Relaxed structures from a DFT study of interstitial W in Ge4Se3S (P-1)

They can include metastable forms and reference structures, such as a clean host or a free molecule. Learned potentials proposed many of the starting structures, and made any amorphous part.

A periodic cell (Ge72S18Se54W, charge +4, atomic moments summing to 1.6 μB), relaxed in r2SCAN+rVV10:
145
Lattice="7.2487 8.5952 -10.8559 7.1351 8.7137 10.8612 10.3895 -8.62 10.8881" pbc="T T T"
S 5.496 6.306 -6.88
W 9.644 7.847 -6.802
Ge 7.459 6.767 -5.776
Ge 10.364 10.159 -5.789
Ge 10.313 7.33 -4.312
Ge 7.682 4.639 -4.064
Se 10.183 4.923 -3.828
S 12.538 7.886 -3.819
Se 9.53 7.918 -1.997
Se 10.606 2.13 -1.666
Se 7.138 5.1 -1.69
Se 11.896 10.829 -1.723
Se 4.706 2.188 -1.611
Se 13.089 5.003 -1.634
Ge 7.03 7.622 -1.545
Ge 11.739 13.423 -1.469
Ge 13.962 1.807 -1.392
Ge 2.17 1.935 -1.401
Ge 8.083 1.87 -1.437
Ge 9.429 10.398 -1.393
Ge 4.59 4.726 -1.348
Ge 12.946 7.513 -1.316
Ge 10.612 4.629 -1.213
Ge 11.872 1.053 1.321
Ge 10.874 6.812 1.333
Ge 16.724 6.888 1.324
Ge 17.747 1.106 1.395
Ge 8.479 3.874 1.416
Ge 14.353 3.94 1.4
Ge 13.335 9.72 1.419
Ge 5.927 0.97 1.463
Se 8.353 6.452 1.534
Se 10.785 9.359 1.529
Ge 15.715 12.755 1.469
Se 9.356 0.697 1.601
Se 15.246 0.704 1.647
Se 5.94 3.543 1.64
Se 11.82 3.597 1.591
Se 14.205 6.495 1.584
Se 16.619 9.43 1.622
Se 13.182 12.281 1.646
Se 17.698 3.639 1.678
Se 3.402 0.57 1.938
Se 15.66 15.309 1.946
S 4.234 -2.295 3.735
S 7.846 9.334 3.733
S 10.026 -2.231 3.781
Se 12.269 0.725 3.842
S 8.916 3.571 3.778
S 14.74 3.61 3.783
Se 5.426 6.502 3.838
Se 11.258 6.504 3.832
Se 17.111 6.554 3.839
S 13.704 9.353 3.783
Se 10.196 12.233 3.842
Se 6.451 0.693 3.906
Se 18.066 0.836 3.924
Se 16.074 12.288 3.908
S 3.159 3.588 3.973
Ge 7.948 6.92 4.026
Ge 10.233 9.679 4.022
Ge 6.595 -1.845 4.149
Ge 12.382 -1.832 4.141
Ge 8.995 1.139 4.103
Ge 14.773 1.184 4.117
Ge 11.303 3.948 4.091
Ge 5.583 3.98 4.123
Ge 17.113 4.019 4.141
Ge 13.786 6.928 4.084
Ge 19.645 6.918 4.142
Ge 16.097 9.716 4.112
Ge 12.714 12.547 4.128
Ge 18.598 12.601 4.15
Ge 16.778 1.862 6.492
Ge 6.298 -4.062 6.689
Ge 8.726 -1.057 6.698
Ge 14.338 -1.092 6.688
Ge 10.991 1.773 6.688
Ge 13.439 4.782 6.698
Ge 7.526 4.856 6.736
Ge 19.341 4.977 6.704
Ge 9.946 7.556 6.658
Ge 15.803 7.571 6.687
Ge 18.339 10.47 6.687
Ge 12.295 10.588 6.74
Ge 12.059 -4.021 6.759
Ge 5.174 1.661 6.78
S 16.82 -0.633 6.933
Se 7.569 2.226 6.946
Se 8.795 -3.596 7.019
Se 14.589 -3.602 7.042
Se 13.492 2.219 6.989
Se 19.295 2.349 6.988
S 9.942 5.159 7.016
S 15.831 5.16 7.027
Se 18.333 7.939 7.035
Se 6.585 8.003 7.014
Se 12.442 8.02 6.965
S 14.731 11.016 6.992
S 11.095 -0.646 7.065
S 21.73 5.174 7.067
S 20.709 10.84 7.074
Se 16.441 2.223 9.068
Se 8.176 -0.665 9.208
Se 14.066 -0.672 9.197
Se 10.507 2.247 9.189
Se 7.027 5.127 9.24
Se 12.926 5.118 9.189
Se 18.815 5.072 9.209
Se 15.347 8.048 9.192
Se 9.241 -6.444 9.275
Se 11.68 -3.546 9.264
Se 21.256 7.973 9.265
Se 9.415 8.065 9.252
Ge 10.405 4.78 9.375
Ge 16.282 4.755 9.395
Ge 9.162 -3.904 9.545
Ge 11.534 -1 9.454
Ge 8.011 1.857 9.508
Ge 13.954 1.864 9.49
Ge 12.851 7.647 9.453
Ge 6.871 7.668 9.519
Ge 18.738 7.604 9.56
Ge 10.544 7.119 11.491
Ge 15.378 -1.823 12.231
Ge 14.287 3.987 12.222
Ge 20.207 3.978 12.234
Ge 11.91 1.109 12.262
Ge 17.791 1.083 12.264
Ge 16.697 6.859 12.266
Ge 12.983 -4.8 12.384
Ge 22.708 6.896 12.386
Se 12.886 -2.242 12.537
Se 15.27 0.727 12.46
Se 11.774 3.632 12.508
Se 17.674 3.631 12.458
Se 14.193 6.517 12.507
Se 20.177 6.505 12.531
S 12.361 0.717 14.633
Se 14.714 3.638 14.717
Ge 14.759 1.083 14.951
Ge 17.244 4.05 14.954
Ge 14.446 -0.982 17.614
Ge 16.9 1.935 17.638
S 19.289 2.279 17.975

A periodic cell (Ge72S18Se54W, charge +2, atomic moments summing to 1.5 μB), relaxed in r2SCAN+rVV10:
145
Lattice="7.2487 8.5952 -10.8559 7.1351 8.7137 10.8612 10.3895 -8.62 10.8881" pbc="T T T"
S 5.492 6.382 -7.07
Se 7.832 9.286 -7.008
Ge 7.87 6.733 -6.728
Ge 10.368 9.496 -6.698
Ge 7.547 4.63 -4.092
Ge 13.433 4.622 -4.073
Ge 10.048 7.579 -4.122
Ge 12.381 10.357 -4.062
Se 9 10.76 -3.939
S 11.615 13.569 -3.876
Se 10.076 5.045 -3.813
S 12.436 7.921 -3.774
Se 4.685 2.165 -1.595
Se 10.555 2.204 -1.622
Se 13.012 5.01 -1.588
Se 7.126 5.079 -1.598
Se 9.477 8.008 -1.648
Se 11.966 10.773 -1.596
Ge 13.907 1.66 -1.51
Ge 11.833 13.351 -1.517
Ge 8.033 1.847 -1.413
Ge 2.142 1.857 -1.423
Ge 6.973 7.634 -1.433
Ge 12.854 7.564 -1.401
Ge 9.446 10.565 -1.38
Ge 4.619 4.699 -1.331
Ge 10.484 4.718 -1.31
Ge 10.88 6.821 1.331
Ge 16.712 6.831 1.349
Ge 6.051 1.045 1.36
Ge 11.906 1.022 1.367
Ge 17.813 1.032 1.39
Ge 13.293 9.688 1.439
Ge 15.641 12.605 1.352
Ge 8.513 3.869 1.461
Ge 14.355 3.881 1.466
Se 3.533 0.693 1.649
Se 15.299 0.668 1.635
Se 11.817 3.569 1.619
Se 8.373 6.427 1.623
Se 10.764 9.36 1.635
Se 13.134 12.231 1.633
Se 15.549 15.139 1.637
Se 9.403 0.635 1.655
Se 5.979 3.567 1.744
Se 14.227 6.438 1.673
Se 16.614 9.359 1.679
Se 17.758 3.578 1.774
S 10.03 -2.284 3.84
S 4.11 -2.206 3.808
S 8.952 3.52 3.824
S 14.657 3.524 3.84
Se 5.62 6.376 3.828
S 7.898 9.321 3.785
S 13.699 9.337 3.827
Se 10.179 12.28 3.841
Se 6.464 0.681 3.866
Se 12.312 0.675 3.877
S 3.186 3.41 3.889
Se 11.278 6.466 3.851
Se 17.064 6.495 3.923
Se 16.028 12.282 3.875
Ge 12.404 -1.867 4.147
Ge 14.826 1.115 4.137
Ge 11.359 3.898 4.124
Ge 8.161 6.918 4.122
Ge 10.28 9.738 4.13
Ge 12.706 12.682 4.125
Ge 6.487 -1.857 4.183
Ge 9.004 1.093 4.151
Ge 17.129 3.944 4.221
Ge 13.778 6.917 4.17
Ge 16.065 9.74 4.185
Ge 18.537 12.688 4.186
Ge 5.602 3.783 4.303
Ge 19.439 7.06 4.416
Ge 19.397 4.296 5.689
Ge 16.847 1.748 6.748
Ge 9.957 7.54 6.726
Ge 15.744 7.563 6.748
Ge 12.063 -3.931 6.841
Ge 8.67 -1.027 6.787
Ge 14.511 -1.017 6.832
Ge 10.999 1.778 6.786
Ge 7.643 4.747 6.776
Ge 13.448 4.747 6.763
W 20.169 6.497 6.756
Ge 12.355 10.543 6.773
Ge 18.23 10.581 6.758
Se 6.643 8.072 6.867
Se 8.723 -3.584 7.047
Se 7.666 2.188 7.042
Se 13.532 2.189 7.038
S 15.855 5.141 7.004
S 20.616 10.896 7.04
Se 14.593 -3.566 7.071
S 16.902 -0.657 7.09
S 11.058 -0.646 7.117
S 10.044 5.125 7.088
Se 12.447 7.987 7.056
S 14.741 10.918 7.082
Se 18.204 8.074 7.357
Se 19.001 5.213 8.885
Se 21.152 7.825 8.946
Se 9.193 -6.487 9.236
Se 16.49 2.26 9.227
Se 9.382 8.037 9.207
Se 11.622 -3.529 9.337
Se 8.139 -0.685 9.275
Se 14.005 -0.652 9.339
Se 10.586 2.234 9.281
Ge 16.47 4.837 9.305
Se 7.133 5.103 9.251
Se 13.006 5.097 9.27
Se 15.312 8.012 9.254
Ge 9.086 -3.94 9.546
Ge 11.463 -0.976 9.487
Ge 8.066 1.859 9.548
Ge 13.961 1.916 9.532
Ge 10.464 4.79 9.46
Ge 6.869 7.614 9.469
Ge 12.836 7.627 9.566
Ge 18.85 7.508 9.944
Ge 15.285 -1.798 12.227
Ge 11.855 1.107 12.25
Ge 14.268 3.942 12.236
Ge 20.201 3.949 12.215
Ge 17.856 1.046 12.319
Ge 16.713 6.808 12.33
Ge 22.625 6.835 12.301
Ge 10.823 6.858 12.28
Ge 12.995 -4.668 12.403
Se 11.759 3.629 12.537
Se 17.669 3.588 12.489
Se 20.092 6.488 12.491
Se 15.276 0.708 12.576
Se 14.192 6.459 12.559
Se 12.848 -2.159 12.879
S 12.28 0.79 14.714
Se 14.715 3.563 14.794
Ge 14.614 1.105 14.928
Ge 17.303 4.011 14.994
Ge 14.928 -0.975 16.582
Ge 16.901 2.024 17.621
S 19.266 2.358 17.962

A periodic cell (Ge72S18Se54W), relaxed in r2SCAN+rVV10:
145
Lattice="7.2487 8.5952 -10.8559 7.1351 8.7137 10.8612 10.3895 -8.62 10.8881" pbc="T T T"
S 5.493 6.417 -7.056
Se 7.819 9.311 -6.983
Ge 7.872 6.767 -6.71
Ge 10.36 9.54 -6.69
Ge 7.554 4.648 -4.093
Ge 13.439 4.62 -4.069
Ge 10.042 7.614 -4.107
Ge 12.319 10.467 -4.016
Se 9.035 10.807 -3.916
Se 10.077 5.065 -3.827
S 12.415 7.952 -3.77
S 11.761 13.482 -3.819
Se 4.686 2.193 -1.602
Se 10.564 2.208 -1.648
Se 13.018 5.019 -1.594
Se 7.121 5.085 -1.597
Se 9.484 8.006 -1.627
Ge 13.922 1.658 -1.495
Se 11.992 10.757 -1.53
Ge 11.875 13.366 -1.511
Ge 8.053 1.848 -1.423
Ge 2.146 1.888 -1.415
Ge 6.981 7.638 -1.416
Ge 12.836 7.593 -1.421
Ge 9.457 10.574 -1.39
Ge 4.613 4.723 -1.327
Ge 10.489 4.725 -1.328
Ge 11.842 1.047 1.324
Ge 6.019 1.06 1.333
Ge 17.788 1.101 1.418
Ge 10.919 6.812 1.354
Ge 16.729 6.802 1.391
Ge 15.66 12.611 1.373
Se 11.673 3.598 1.529
Ge 8.512 3.854 1.463
Ge 14.239 3.896 1.488
Ge 13.33 9.701 1.462
Se 9.356 0.634 1.631
Se 3.504 0.706 1.644
Se 8.41 6.427 1.619
Se 14.221 6.477 1.641
Se 15.267 0.74 1.664
Se 5.948 3.581 1.685
Se 16.649 9.347 1.683
Se 10.803 9.358 1.656
Se 13.152 12.251 1.657
Se 15.548 15.143 1.656
Se 17.779 3.612 1.859
S 10.023 -2.269 3.836
S 4.11 -2.196 3.81
Se 6.421 0.7 3.847
S 8.889 3.53 3.803
S 14.262 3.624 3.823
Se 5.673 6.375 3.831
S 7.93 9.324 3.788
S 13.737 9.339 3.84
Se 10.194 12.289 3.849
Se 12.224 0.68 3.852
S 3.222 3.429 3.876
Se 11.328 6.444 3.863
Se 17.091 6.5 3.941
Se 16.054 12.28 3.887
Ge 12.389 -1.837 4.145
Ge 8.955 1.144 4.135
Ge 11.437 3.86 4.067
Ge 8.201 6.911 4.113
Ge 13.831 6.898 4.14
Ge 10.307 9.745 4.138
Ge 12.714 12.717 4.138
Ge 6.477 -1.832 4.182
Ge 14.694 1.301 4.155
Ge 5.631 3.748 4.235
Ge 16.103 9.732 4.182
Ge 18.562 12.694 4.184
Ge 17.156 3.946 4.379
Ge 19.474 7.091 4.479
Ge 19.373 4.413 5.641
W 20.228 6.483 6.741
Ge 9.976 7.552 6.73
Ge 15.821 7.558 6.698
Ge 18.266 10.556 6.733
Ge 12.054 -3.903 6.844
Ge 8.659 -0.997 6.788
Ge 14.523 -0.984 6.834
Ge 10.982 1.82 6.793
Ge 16.897 1.762 6.768
Ge 7.576 4.82 6.823
Ge 13.47 4.783 6.771
Ge 12.365 10.553 6.768
Se 6.686 8.066 6.885
Se 13.521 2.219 7.043
Se 7.627 2.251 7.036
S 15.885 5.134 6.999
S 20.642 10.892 7.04
Se 8.726 -3.56 7.052
Se 14.583 -3.537 7.071
S 16.914 -0.66 7.111
S 11.049 -0.615 7.12
S 10.059 5.158 7.095
Se 12.468 8.005 7.053
S 14.743 10.936 7.077
Se 18.277 8.057 7.33
Se 19.043 5.215 8.872
Se 21.186 7.833 8.965
Se 9.206 -6.471 9.244
Se 15.352 8.023 9.218
Se 9.408 8.074 9.216
Se 11.614 -3.5 9.339
Se 8.128 -0.65 9.267
Se 14.002 -0.622 9.336
Se 10.57 2.269 9.279
Se 16.499 2.27 9.253
Ge 16.514 4.845 9.302
Se 7.207 5.112 9.319
Se 13.042 5.113 9.272
Ge 10.471 4.833 9.441
Ge 11.457 -0.945 9.488
Ge 8.043 1.898 9.525
Ge 13.971 1.944 9.54
Ge 6.899 7.628 9.488
Ge 9.081 -3.924 9.556
Ge 12.881 7.639 9.558
Ge 18.875 7.504 9.931
Ge 14.274 3.954 12.239
Ge 20.224 3.959 12.221
Ge 15.291 -1.776 12.253
Ge 11.893 1.112 12.285
Ge 17.864 1.053 12.322
Ge 16.7 6.814 12.32
Ge 10.816 6.877 12.284
Ge 22.619 6.91 12.32
Ge 13.006 -4.648 12.42
Se 11.768 3.641 12.53
Se 17.692 3.596 12.499
Se 20.092 6.502 12.496
Se 15.295 0.727 12.591
Se 14.182 6.469 12.554
Se 12.866 -2.132 12.912
S 12.305 0.828 14.724
Se 14.721 3.599 14.784
Ge 14.654 1.112 14.982
Ge 17.29 4.031 14.998
Ge 14.956 -1.076 16.634
Ge 16.906 2.01 17.627
S 19.267 2.384 17.966

A periodic cell (Ge72S18Se54W, charge -2), relaxed in r2SCAN+rVV10:
145
Lattice="7.2487 8.5952 -10.8559 7.1351 8.7137 10.8612 10.3895 -8.62 10.8881" pbc="T T T"
S 5.482 6.425 -7.036
Se 7.843 9.296 -6.989
Ge 7.867 6.76 -6.682
Ge 10.408 9.5 -6.725
Ge 7.543 4.64 -4.097
Ge 13.414 4.621 -4.076
Ge 10.027 7.599 -4.104
Ge 12.244 10.533 -3.989
Se 9.006 10.744 -3.897
Se 10.06 5.035 -3.834
S 12.386 7.962 -3.771
S 11.744 13.414 -3.737
Se 10.571 2.163 -1.684
Se 4.679 2.203 -1.617
Se 13.005 5.001 -1.6
Se 7.094 5.08 -1.6
Se 9.456 7.967 -1.613
Ge 13.917 1.634 -1.51
Se 11.957 10.725 -1.486
Ge 8.059 1.832 -1.431
Ge 2.147 1.888 -1.408
Ge 6.951 7.626 -1.396
Ge 12.791 7.598 -1.443
Ge 9.416 10.535 -1.365
Ge 11.839 13.342 -1.437
Ge 4.588 4.729 -1.328
Ge 10.482 4.678 -1.341
Ge 6.057 1.067 1.319
Ge 11.861 1.092 1.314
Ge 17.797 1.077 1.412
Ge 8.492 3.938 1.419
Ge 10.904 6.844 1.356
Ge 16.732 6.787 1.408
Ge 15.629 12.592 1.397
Se 11.678 3.637 1.518
Ge 14.236 3.928 1.496
Ge 13.301 9.714 1.48
Se 3.534 0.64 1.623
Se 9.373 0.744 1.601
Se 5.938 3.629 1.592
Se 8.394 6.503 1.621
Se 14.215 6.5 1.638
Se 15.275 0.754 1.676
Se 16.681 9.319 1.708
Se 10.783 9.377 1.681
Se 13.115 12.26 1.685
Se 15.571 15.117 1.698
Se 17.815 3.585 1.845
S 4.195 -2.281 3.822
S 10.004 -2.1 3.8
Se 12.238 0.727 3.849
Se 6.401 0.812 3.806
S 3.271 3.347 3.849
S 8.855 3.625 3.767
S 14.233 3.671 3.834
Se 5.656 6.287 3.831
S 13.732 9.343 3.845
S 7.879 9.361 3.824
Se 17.076 6.433 3.944
Se 11.316 6.465 3.857
Se 16.047 12.242 3.898
Ge 6.611 -1.968 4.092
Ge 12.363 -1.779 4.147
Ge 8.888 1.239 4.112
Ge 5.748 3.617 4.125
Ge 11.425 3.901 4.061
Ge 8.116 6.933 4.127
Ge 13.816 6.906 4.142
Ge 18.589 12.625 4.148
Ge 14.703 1.352 4.163
Ge 16.107 9.706 4.19
Ge 10.246 9.758 4.163
Ge 12.663 12.718 4.163
Ge 17.188 3.863 4.334
Ge 19.455 7.026 4.512
Ge 19.381 4.345 5.599
W 20.221 6.35 6.742
Ge 15.831 7.51 6.682
Ge 18.283 10.48 6.679
Ge 12.021 -3.925 6.836
Ge 8.612 -0.951 6.784
Ge 14.488 -0.975 6.829
Ge 16.877 1.749 6.798
Ge 10.947 1.841 6.788
Ge 13.461 4.783 6.78
Ge 7.438 4.873 6.848
Ge 9.897 7.584 6.754
Ge 12.347 10.554 6.753
Se 7.558 2.295 7.028
S 15.874 5.102 7.033
Se 12.423 8.018 7.03
S 20.656 10.889 7.015
Se 8.693 -3.521 7.057
Se 14.549 -3.526 7.065
S 16.877 -0.67 7.126
S 11.015 -0.591 7.117
Se 13.49 2.227 7.058
S 9.981 5.195 7.095
S 14.727 10.933 7.072
Se 18.291 7.975 7.326
Se 19.005 5.17 8.963
Se 21.18 7.806 8.957
Se 15.33 8.02 9.187
Se 9.418 8.079 9.242
Se 9.191 -6.457 9.254
Se 11.589 -3.491 9.334
Se 8.088 -0.625 9.262
Se 13.969 -0.625 9.325
Se 10.525 2.288 9.271
Se 16.462 2.253 9.288
Se 12.99 5.129 9.261
Ge 16.482 4.826 9.36
Ge 10.411 4.857 9.421
Se 7.172 5.127 9.359
Ge 11.428 -0.934 9.483
Ge 8 1.925 9.511
Ge 6.891 7.657 9.488
Ge 12.848 7.663 9.529
Ge 9.063 -3.913 9.558
Ge 13.936 1.934 9.566
Ge 18.88 7.498 9.944
Ge 14.248 4.105 12.237
Ge 15.34 -1.772 12.323
Ge 20.12 3.979 12.253
Ge 10.855 6.806 12.316
Ge 16.671 6.935 12.261
Ge 22.619 6.918 12.339
Ge 13.055 -4.679 12.421
Ge 11.962 1.059 12.396
Ge 17.752 1.118 12.366
Se 14.126 6.673 12.405
Se 11.746 3.601 12.505
Se 17.59 3.669 12.546
Se 20.087 6.529 12.516
Se 15.259 0.718 12.729
Se 12.89 -2.181 12.94
Se 14.528 4.133 14.741
S 12.34 0.773 14.805
Se 20.531 3.684 14.762
Ge 17.056 4.224 15.034
Ge 14.728 1.225 15.228
Ge 14.791 -1.001 16.5
Ge 16.897 1.944 17.628
Se 16.985 -0.594 17.836
S 19.27 2.371 17.975

A periodic cell (Ge72S18Se54W, charge -1, atomic moments summing to 0.7 μB), relaxed in r2SCAN+rVV10:
145
Lattice="7.2487 8.5952 -10.8559 7.1351 8.7137 10.8612 10.3895 -8.62 10.8881" pbc="T T T"
S 5.489 6.413 -7.052
Se 7.823 9.299 -6.988
Ge 7.868 6.758 -6.7
Ge 10.374 9.514 -6.709
Ge 7.547 4.641 -4.097
Ge 13.425 4.622 -4.084
Ge 10.035 7.602 -4.106
Ge 12.27 10.495 -4.005
Se 9.012 10.772 -3.913
Se 10.065 5.047 -3.832
S 12.397 7.947 -3.772
S 11.741 13.421 -3.77
Se 10.563 2.184 -1.67
Se 4.679 2.194 -1.61
Se 13.01 5.001 -1.604
Se 7.108 5.08 -1.601
Se 9.462 7.983 -1.625
Ge 13.919 1.641 -1.509
Se 11.97 10.726 -1.507
Ge 11.854 13.339 -1.469
Ge 8.052 1.835 -1.431
Ge 2.143 1.882 -1.415
Ge 6.959 7.629 -1.412
Ge 12.808 7.585 -1.435
Ge 9.432 10.55 -1.381
Ge 4.6 4.724 -1.331
Ge 10.482 4.701 -1.34
Ge 6.033 1.041 1.322
Ge 11.845 1.069 1.308
Ge 17.791 1.086 1.412
Ge 8.508 3.877 1.449
Ge 10.908 6.818 1.352
Ge 16.732 6.786 1.401
Ge 15.647 12.592 1.381
Se 11.666 3.616 1.517
Ge 14.232 3.906 1.485
Ge 13.313 9.695 1.468
Se 3.515 0.668 1.633
Se 9.359 0.682 1.606
Se 5.943 3.579 1.636
Se 8.401 6.445 1.617
Se 14.218 6.481 1.633
Se 15.27 0.738 1.666
Se 16.665 9.326 1.687
Se 10.789 9.356 1.665
Se 13.136 12.243 1.668
Se 15.55 15.123 1.669
Se 17.791 3.597 1.855
S 4.148 -2.24 3.796
S 10.007 -2.183 3.805
Se 6.414 0.71 3.825
Se 12.223 0.696 3.841
S 8.862 3.561 3.793
S 14.239 3.641 3.824
Se 5.662 6.318 3.831
S 7.903 9.325 3.81
S 13.736 9.332 3.841
S 3.243 3.383 3.865
Se 11.321 6.446 3.859
Se 17.086 6.466 3.947
Se 10.172 12.283 3.854
Se 16.057 12.256 3.888
Ge 6.53 -1.882 4.105
Ge 12.371 -1.814 4.138
Ge 8.926 1.174 4.118
Ge 11.436 3.871 4.061
Ge 8.162 6.903 4.118
Ge 13.825 6.893 4.137
Ge 10.276 9.737 4.149
Ge 12.69 12.708 4.146
Ge 14.689 1.318 4.155
Ge 5.688 3.698 4.167
Ge 16.107 9.712 4.179
Ge 18.582 12.656 4.156
Ge 17.167 3.909 4.363
Ge 19.475 7.061 4.5
Ge 19.376 4.366 5.62
Ge 15.821 7.527 6.686
Ge 9.935 7.561 6.747
Ge 18.269 10.508 6.706
Ge 12.036 -3.92 6.835
Ge 8.634 -0.982 6.783
Ge 14.504 -0.982 6.829
Ge 10.957 1.825 6.787
Ge 16.877 1.75 6.78
Ge 7.5 4.84 6.836
Ge 13.461 4.779 6.769
W 20.22 6.403 6.755
Ge 12.355 10.55 6.759
Se 6.638 8.032 6.924
Se 8.709 -3.547 7.047
Se 13.498 2.219 7.047
Se 7.581 2.268 7.03
S 15.876 5.111 7.016
Se 12.444 8.007 7.037
S 20.643 10.886 7.019
Se 14.567 -3.535 7.066
S 16.895 -0.669 7.112
S 11.027 -0.609 7.114
S 10.013 5.167 7.089
S 14.734 10.931 7.072
Se 18.277 8.004 7.333
Se 19.021 5.178 8.928
Se 21.181 7.811 8.961
Se 9.196 -6.472 9.237
Se 15.338 8.016 9.2
Se 9.418 8.07 9.236
Se 11.602 -3.5 9.333
Se 8.102 -0.645 9.26
Se 13.982 -0.628 9.327
Se 10.541 2.275 9.268
Se 16.479 2.252 9.268
Ge 16.493 4.825 9.333
Se 7.188 5.11 9.34
Se 13.012 5.111 9.26
Ge 10.436 4.84 9.426
Ge 9.07 -3.927 9.549
Ge 11.438 -0.943 9.483
Ge 8.015 1.904 9.513
Ge 13.95 1.933 9.549
Ge 6.899 7.634 9.495
Ge 12.864 7.64 9.54
Ge 18.876 7.489 9.943
Ge 14.274 4.022 12.232
Ge 20.173 3.953 12.229
Ge 15.314 -1.764 12.294
Ge 11.928 1.078 12.337
Ge 17.801 1.07 12.348
Ge 10.82 6.838 12.282
Ge 16.681 6.867 12.276
Ge 22.616 6.904 12.323
Ge 13.025 -4.666 12.427
Se 11.765 3.617 12.513
Se 17.644 3.618 12.517
Se 20.087 6.501 12.499
Se 14.144 6.568 12.453
Se 15.271 0.73 12.675
Se 12.88 -2.155 12.93
Se 14.637 3.87 14.741
S 12.315 0.798 14.765
Ge 17.168 4.13 15.006
Ge 14.682 1.192 15.131
Ge 14.868 -1.042 16.581
Ge 16.9 1.96 17.613
S 19.263 2.368 17.963

A periodic cell (Ge72S18Se54W, charge +1, atomic moments summing to 0.7 μB), relaxed in r2SCAN+rVV10:
145
Lattice="7.2487 8.5952 -10.8559 7.1351 8.7137 10.8612 10.3895 -8.62 10.8881" pbc="T T T"
S 5.489 6.394 -7.066
Se 7.828 9.3 -7.001
Ge 7.869 6.749 -6.72
Ge 10.364 9.516 -6.69
Ge 7.545 4.637 -4.088
Ge 13.424 4.615 -4.073
Ge 10.04 7.586 -4.116
Ge 12.339 10.41 -4.033
Se 9.012 10.771 -3.935
S 11.719 13.49 -3.853
Se 10.069 5.05 -3.807
S 12.417 7.924 -3.773
Se 4.679 2.175 -1.593
Se 10.553 2.199 -1.63
Se 13.011 4.999 -1.589
Se 7.112 5.088 -1.596
Se 9.465 8.007 -1.639
Se 11.978 10.745 -1.555
Ge 13.898 1.649 -1.519
Ge 11.855 13.349 -1.539
Ge 2.136 1.873 -1.418
Ge 8.035 1.851 -1.411
Ge 6.96 7.644 -1.429
Ge 12.829 7.57 -1.416
Ge 9.449 10.567 -1.38
Ge 4.608 4.706 -1.325
Ge 10.486 4.711 -1.306
Ge 10.867 6.821 1.332
Ge 6.043 1.049 1.359
Ge 11.896 1.028 1.358
Ge 17.807 1.061 1.398
Ge 16.692 6.837 1.351
Ge 13.293 9.689 1.448
Ge 15.645 12.615 1.366
Ge 8.501 3.875 1.458
Ge 14.336 3.888 1.472
Se 9.393 0.645 1.648
Se 15.293 0.682 1.639
Se 11.794 3.575 1.611
Se 8.357 6.433 1.625
Se 10.761 9.361 1.64
Se 13.135 12.236 1.644
Se 15.547 15.153 1.647
Se 3.525 0.708 1.653
Se 5.97 3.569 1.736
Se 14.201 6.45 1.659
Se 16.613 9.371 1.678
Se 17.749 3.599 1.804
S 10.023 -2.267 3.836
S 4.11 -2.194 3.812
S 8.937 3.529 3.82
S 14.617 3.547 3.838
Se 5.62 6.37 3.832
S 7.897 9.323 3.793
S 13.701 9.336 3.834
Se 10.178 12.282 3.847
Se 6.456 0.688 3.864
Se 12.297 0.683 3.872
S 3.185 3.421 3.891
Se 11.264 6.467 3.852
Se 17.038 6.528 3.91
Se 16.031 12.288 3.886
Ge 12.398 -1.857 4.144
Ge 8.991 1.108 4.146
Ge 14.808 1.153 4.139
Ge 11.349 3.901 4.119
Ge 8.157 6.918 4.127
Ge 10.279 9.738 4.134
Ge 12.704 12.694 4.132
Ge 6.486 -1.849 4.181
Ge 13.775 6.909 4.162
Ge 16.069 9.74 4.185
Ge 18.545 12.695 4.184
Ge 5.594 3.78 4.301
Ge 17.139 3.99 4.271
Ge 19.423 7.082 4.463
Ge 19.429 4.347 5.711
W 20.158 6.483 6.741
Ge 9.955 7.545 6.737
Ge 15.762 7.569 6.731
Ge 18.231 10.562 6.744
Ge 12.052 -3.928 6.844
Ge 8.652 -1.014 6.789
Ge 14.501 -0.999 6.838
Ge 10.987 1.798 6.792
Ge 16.863 1.763 6.751
Ge 7.596 4.79 6.809
Ge 13.453 4.766 6.764
Ge 12.352 10.55 6.776
Se 6.648 8.047 6.882
Se 8.715 -3.576 7.046
Se 7.636 2.221 7.038
Se 13.523 2.204 7.04
S 15.865 5.147 6.996
S 20.615 10.886 7.03
Se 14.582 -3.551 7.075
S 11.042 -0.632 7.119
S 16.892 -0.646 7.095
S 10.049 5.142 7.092
Se 12.446 7.998 7.057
S 14.735 10.928 7.087
Se 18.219 8.06 7.334
Se 19.012 5.209 8.87
Se 21.156 7.819 8.926
Se 9.186 -6.491 9.235
Se 16.49 2.272 9.229
Se 15.321 8.024 9.244
Se 9.391 8.058 9.219
Se 11.608 -3.516 9.339
Se 8.119 -0.672 9.272
Se 13.993 -0.639 9.344
Se 10.573 2.258 9.278
Ge 16.482 4.848 9.298
Se 7.179 5.096 9.296
Se 13.024 5.104 9.27
Ge 10.464 4.818 9.45
Ge 9.074 -3.942 9.545
Ge 11.447 -0.958 9.489
Ge 8.047 1.879 9.532
Ge 13.96 1.932 9.535
Ge 6.882 7.609 9.478
Ge 12.848 7.631 9.566
Ge 18.854 7.506 9.92
Ge 15.259 -1.775 12.239
Ge 14.263 3.955 12.24
Ge 20.195 3.951 12.221
Ge 17.833 1.048 12.327
Ge 11.864 1.12 12.282
Ge 16.707 6.818 12.322
Ge 22.624 6.846 12.304
Ge 10.822 6.875 12.286
Ge 12.982 -4.639 12.413
Se 11.752 3.648 12.532
Se 17.663 3.592 12.496
Se 20.09 6.494 12.49
Se 15.263 0.722 12.596
Se 14.185 6.476 12.553
Se 12.829 -2.137 12.909
S 12.267 0.824 14.722
Se 14.698 3.593 14.786
Ge 14.617 1.107 14.988
Ge 17.272 4.027 14.999
Ge 14.914 -1.086 16.638
Ge 16.89 1.998 17.619
S 19.255 2.357 17.964
